formula	space group	system	method	remark	result
180° domain wall on (010) in polar orthorhombic (Pca21) HfO2	-	-1% biaxial strain orthogonal to the polarization axis, tetragonal pattern maintained and polar layers in register	r2SCAN+rVV10	-	mean Hf bond length inside a domain 2.134 Å; average hafnium bond length at the domain wall 2.150 Å; average Hf bond length at the saddle point of domain-wall motion 2.174 Å
antiparallel bilayer of GaS sliding from AbbA BaaB to AbbA CbbC stacking	-	stacking sequence read from the bottom up, capital letters denote anions	rev-vdW-DF2	not checked against measurements; sensitive to the choice of valence shells	interlayer binding energy (in AbbA CbbC stacking) 15.73 meV/Å²; sliding barrier (out of AbbA CbbC stacking) 13.21 meV per unit cell; sliding barrier per area (out of AbbA CbbC stacking) 1.177 meV/Å²; sliding barrier (out of AbbA BaaB stacking) 12.60 meV per unit cell; peak interlayer shear stress (out of AbbA CbbC stacking) 295 MPa
gas-phase dissociative ionization e⁻ + Te(iPr)F → TeF + iPr⁺ + 2 e⁻	-	-	r2SCAN-D4//ωB97X-D3(BJ)	not checked against measurements	thermodynamic threshold (T = 0 K) 9.38 eV
gaseous Cr(CO)5⁻	-	anion of: pentacarbonylchromium	ωB97M-V//ωB97X-D3(BJ)	-	ground-state spin multiplicity (2S + 1) 2
wurtzite ZnO containing 16.7 at.% calcium relative to total cations	-	0 GPa, Zn40Ca8O48 quasirandom supercell, single configuration	PBEsol	not checked against measurements	longitudinal sound velocity v33^D 5.96 km s⁻¹
Al6Re	Cmcm, no. 63	relaxed using the r2SCAN functional, b the shortest axis and c the longest	LAK + Boltzmann transport with a constant mean free path	the same calculation in r2SCAN missed its lab check; the mean Hall coefficient's sign depends on the scattering that is assumed; so anisotropic that a polycrystal's value can lie far from the mean	ordinary RH at 295 K (H ∥ a, low-field limit, negative if electron-like) -1.09 ×10⁻¹⁰ m³/C; low-field ordinary Hall constant at 295 K for a field applied along the b direction (positive if hole-like) -2.26 ×10⁻¹⁰ m³/C; normal Hall coefficient at 295 K in a weak magnetic field parallel to c (negative for n-type conduction) 0.409 ×10⁻¹⁰ m³/C; orientationally averaged weak-field ordinary Hall coefficient at 295 K -0.979 ×10⁻¹⁰ m³/C
1e⁻ reduction of aqueous [Co(OH)2(H2O)4]⁺	-	-	LC-ωPBE-D3(BJ)/SMD//B3LYP-D4 with no outer waters and a literature proton hydration energy	the same calculation in ωB97M-V/SMD missed its lab check; the method's mean absolute error on like measurements is 0.44 V	standard potential E° vs. SHE 1.08 V
gas-phase ion-pair formation e⁻ + SnHEt2 → SnHEt⁻ + C2H5⁺ + e⁻	-	-	PBE0-D3(BJ)//ωB97X-D3(BJ)	not checked against measurements	thermodynamic threshold (T = 0 K) 8.68 eV
ZrCuSi	Pnma, no. 62	relaxed using the r2SCAN functional, b the shortest axis and c the longest	r2SCAN + Boltzmann transport with a constant mean free path	this method missed its lab check	apparent carrier conc. n_Hall at 295 K (from magnitude of avg. RH) 2.20 ×10²² cm⁻³; μH(295 K) per nm of mean free path 1.46 cm²/(V s)
O adsorbed on clean W(110), coverage 1.2 nm⁻²	-	0.85 nm² slab cell	r2SCAN+rVV10	this method missed its lab check on level shifts	work function Φ 4.94 eV; Φ(modified) − Φ(unmodified) 0.00 eV
polar orthorhombic ZrO2 (space group Pca2_1) with compensating V_O on 3.12% of O sites and Y on 12.5% of cation sites, the dopants filling adjacent cation planes normal to the b axis in turn	-	Zr28Y4O62 cell at zero stress, most favorable ferroelectric switching path found without constraints in 32 formula units	HSE06 on r2SCAN+rVV10 geometries	the polar phase is strongly distorted	calculated band gap (at the transition state) 5.46 eV
tetragonal rutile tin dioxide	-	In-for-Sn substitution neighboring a vacant O site, energetically preferred configuration in each charge state	HSE06	not checked against measurements	Ω_rel for q = +1 with EF at the valence-band maximum 4.2 Å3; trace of the relaxation volume tensor for q = +1, EF at the CBM 13.0 Å3; gradient of formation energy against tensile biaxial strain, (001) plane, charge +1, p-type limit (EF at VBM) -36 meV/%; linear coefficient of E_f(ε) for uniaxial stress in the [100] direction, ε > 0 in tension, charge state +1, εF at the VBM -7 meV/%
pristine (110) facet of Mo	-	ordered monolayer of the carboxylic acid C13H23F3O2 (R-COOH → RCOO* + ½ H2, R = 12,12,12-trifluorododecyl), grafting density 4.09 molecules/nm², 2 per simulation cell	rev-vdW-DF2	not checked against measurements; a carboxylate has bent over, and binds through its carbon too	energy of reaction per attached molecule starting from the unfunctionalised substrate and the gas (negative if downhill) -3.32 eV; grafting energy per unit area from the vapour onto the ungrafted surface (negative = favourable) -13.6 eV/nm²
gas-phase dissociative electron attachment e⁻ + PMe2(NHMe) → PMe2 + NHMe⁻	-	-	ωB97M-V//ωB97X-D3(BJ)	not checked against measurements	thermodynamic threshold (T = 0 K) 2.86 eV
Si(100)-2×1:H, with a single H on every dimer atom	-	reaction MoCl5 → MoCl4* + Cl* (opening one of the surface's Si-Si bonds), in-plane cell area 1.18 nm²	r2SCAN+rVV10	-	Mo–Si separation at the saddle point for the bond that forms 3.02 Å; Cl–Si separation at the saddle point for the bond that forms 2.28 Å; Mo–Cl separation at the saddle point for the bond that breaks 2.64 Å; Si-Si distance at the transition state, for a bond that the reaction breaks 2.91 Å; lower limit on the imaginary-mode wavenumber at the TS 162 cm-1
interstitial H near the interface of SiO2 on Si0.75Ge0.25(001) strained to Si	-	1.9 Å into the amorphous SiO2 from interface 2, bonded to 1 O at charge +1, bonded to 1 Si at charge -1	TASK	one site in one model; a metastable level in HSE06; a lower state of another sort isn't counted; the H stays a proton, with its electrons on the stack's own atoms; the same calculation in HSE06 missed its lab check	Et − Ev (+1/0), Si0.75Ge0.25 0.38 eV
4H-silicon carbide	-	As-for-Si substitution neighboring interstitial C, 4H polytype, charge 0, spin 1/2, on the hexagonal site of Si, about Cs symmetry, nucleus: Si with 5 C at 1.85 to 2.16 Å, 2.16 Å from the atom with the most spin, mean of 2 alike	PBEsol on HSE06 geometries	the isotropic part lacks core polarization	²⁹Si isotropic hyperfine coupling constant -44.7 MHz; anisotropic part b of the silicon-29 hyperfine interaction (where A∥ = a + 2b) -2.37 MHz
the reaction HCHO* → CH2* + O* on Co/Si-terminated CoSi(100)	-	-	harmonic transition-state theory on rev-vdW-DF2	this method missed its lab check on barriers	log10 kf(200 °C) in s⁻¹ 6.1; log10 kf(300 °C) in s⁻¹ 7.3; log10 kf(400 °C) in s⁻¹ 8.2; base-10 logarithm of the per-site reverse rate constant in s⁻¹ at 300 °C and unit coverages 3.2; base-10 logarithm of the reactive sticking coefficient at 300 °C 0.0
nitrogen substituting for oxygen in amorphous indium gallium zinc oxide (In:Ga:Zn = 3:1:2)	-	Fermi energy set to the CBM, with respect to ½N2 and ½O2	r2SCAN	a learned potential made the glass; not checked against measurements, and a related check on crystals missed	standard deviation of the site-dependent formation energy for the charge state q = +1 0.45 eV; standard deviation of the site-dependent formation energy for the charge state q = -1 0.43 eV
organosilicate glass (SiCOH) with CH3/Si = 1 (Si22C22O33H66 model)	-	one triplet O2 molecule, most stable location in one simulation box, center-to-nearest-atom distance in undisturbed glass: 2.71 Å, shortest contact: O···H 2.53 Å	rev-vdW-DF2 on r2SCAN+rVV10 geometries	not checked against measurements; the glass is a bond-switching model; the search can miss sites where the gas takes an electron or reacts	solution energy (relative to the free gas, negative if bound) -0.21 eV
gas-phase dissociation SiF3(dmp) → SiF2(dmp) + F	-	dmp: 3-dimethylaminopropyl	r2SCAN-D4//ωB97X-D3(BJ)	not checked against measurements	bond dissociation energy D_0 6.68 eV
SiN adsorbed on the Ru(0001) surface	-	-	rev-vdW-DF2	-	shortest N-Ru distance (adsorbate N, surface Ru) 1.99 Å; shortest Si-Ru distance (adsorbate Si, surface Ru) 2.52 Å; internal N-Si bond length of the adsorbate 1.81 Å
neutral K atom interacting with a neutral Rb atom in vacuum	-	μ < 0 if Rb is δ−, lowest-energy electronic solution found	scalar-relativistic r2SCAN	-	μ at 2 Å separation 0.58 D; μ at 2.2 Å separation 0.64 D; μ at 2.4 Å separation 0.64 D; μ at 2.6 Å separation 0.63 D; μ at 2.8 Å separation 0.61 D; μ at 3 Å separation 0.61 D
bare NiAl(110)	-	surface Al atom (bonded to 6 Ni and 4 Al, and to Cl of the adsorbate; 0.1 Å above the adsorbate-free surface's top heavy atom; one of 4 alike) beside intact adsorbed TaCl5, coverage 1.08 per nm²	PBEsol ΔSCF on r2SCAN+rVV10 geometries	its lab check passed, but had no case like this	Al 2p3/2 binding energy shift relative to the substrate peak 0.41 eV
FeSi-type ruthenium monosilicide	-	Ni at an interstitial site	DD-RSH-CAM	-	Ni–Si nearest-neighbour bond length for charge +1 2.06 Å; Ni–Si nearest-neighbour bond length for charge 0 2.06 Å; Ni–Si nearest-neighbour bond length for charge -2 2.03 Å
orthorhombic Pca2_1 Hf0.5Zr0.5O2 with Al and Ga on 6.25% and 6.25% of the cation sites and compensating V_O on 3.12% of the O sites	-	zero external stress, single Hf14Zr14Al2Ga2O62 SQS cell, concerted ferroelectric switching by O migration across the cation layers via Pbcm	PBEsol	the same calculation in r2SCAN+rVV10 missed its lab check; the polar phase is strongly distorted; includes an atom's hop to another site; real films switch at far lower fields	Ec,int from the path's maximum slope, forward direction 22.3 MV/cm; intrinsic coercive field from the maximum slope of the switching path, backward 13.7 MV/cm
the gas-phase ion-pair formation e⁻ + PhNHMe → Ph⁻ + NHMe⁺ (rearranged) + e⁻	-	parent molecule: N-methylaniline	r2SCAN-D4//ωB97X-D3(BJ)	not checked against measurements	thermodynamic threshold (T = 0 K) 9.31 eV
TiN(111) (B1, Ti-terminated)/Rh(111) (A1) heterojunction	-	bottom-to-top order, 7:9 surface-cell match, maximum strain 0.9%, 19° twist between close-packed rows of successive crystals	r2SCAN	an idealized interface	interlayer spacing (between the lower TiN and the upper Rh) 2.13 Å; shortest N–Rh distance across the interface between the lower TiN and upper Rh slabs 3.36 Å; shortest Ti–Rh distance across the interface between the lower TiN and upper Rh slabs 2.31 Å
the gas-phase protolysis TiBr4 + N2H4 → Ti(NH2NH)Br3 + HBr	-	-	ωB97M-V//ωB97X-D3(BJ)	this method missed its lab check on transition metals' reaction enthalpies	enthalpy of reaction at 298 K -8.8 kJ mol⁻¹; reaction Gibbs energy ΔrG at 100 °C and 1 bar -8.9 kJ mol⁻¹; reaction Gibbs energy ΔrG at 200 °C and 1 bar -9.5 kJ mol⁻¹; reaction Gibbs energy ΔrG at 300 °C and 1 bar -10.4 kJ mol⁻¹; reaction Gibbs energy ΔrG at 400 °C and 1 bar -11.5 kJ mol⁻¹
C54-TiSi2(111) slab with one Nb atom substituted at the Ti site 1.0 Å below its Si-terminated surface	-	shortest axis a, longest axis c	rev-vdW-DF2	this method missed its lab check on pure metals; the clean surface is partly reconstructed	substitution energy E_sub (Nb on the Ti site, elemental solid reference states) 0.24 eV
RuH(CO)3⁻ + CO⁺ ion-pair channel of gas-phase RuH(CO)4 under electron impact	-	-	r2SCAN-D4//ωB97X-D3(BJ)	not checked against measurements	thermodynamic threshold (T = 0 K) 13.09 eV
bare Cu(111)	-	diethyl disulfide adsorbed, 0.88 nm² cell, gas at 10 Pa	transition-state theory on optB88-vdW//r2SCAN+rVV10	not checked against measurements; crowded by its periodic images	log10 of the equilibrium fractional coverage of the molecular (non-dissociated) precursor state at 250 °C, ignoring its reactions -2.2